Calculations on a Ga atom (bonded to 4 O at 1.81 to 1.91 Å) (the lower in coupling of 2 such) in amorphous InGaZnO₄ cooled from the melt at 270 K/ps (defect-free, quenched sample 6) with r2SCAN with semicore states (remark: such values missed their lab check; a learned potential made the glass) yield a quadrupole coupling C_Q of ⁷¹Ga of 13.5 MHz.
Calculations on Tc on Hf's site in monoclinic HfO2 (space group P21/c) (net spin 2 μB at charge +1 and 3 μB at charge 0) with r²SCAN (remark: such barriers missed their lab check, and real ones can be far lower) yield a Marcus capture barrier (electron capture at charge +1) of 0.66 eV.
Calculations on MoOCl₄ adsorbed on the clean Ru(0001) surface (coverage 0.99 per nm², reacted: split into MoOCl (on Ru) and 3 × Cl (on Ru), 3 Mo-Cl bonds opened) with vdW-DF2 yield a shortest bond from adsorbate Mo to surface Ru of 2.37 Å.
With transition-state theory on HSE06-D3(BJ)//r2SCAN+rVV10, we obtain for the reaction B2H6 → B2H5* + H* (in which further bonds part too, opening one of the surface's Si-O bonds) on dried a-SiO₂ with strained, exposed Si sites and 1.4 free OH/nm² (1.45 nm² cell, gas at 10 Pa) (remark: r2SCAN+rVV10 missed its lab check on sticking probabilities; one patch of a glass that a learned potential made; other bonds change too; the slab has a lower form) a log10 of the reverse rate constant in s⁻¹ (250 °C) of -3.6.
With DD-r2SCAN, we obtain for a tin–vacancy defect pair (Sn_Si–Va_Si) in elemental silicon-I (net spin 1 μB at charge +1 and 2 μB at charge 0) (remark: it has rearranged away from the named sites; the spin is unsure; such values missed their lab check) a vertical emission energy if radiative (electron capture at charge +1) of 0.93 eV, a vertical photoionization energy (electron release from charge 0) of 0.99 eV, a vertical emission energy if radiative (hole capture at charge 0) of 0.16 eV and a vertical photoionization energy (hole release from charge +1) of 0.22 eV.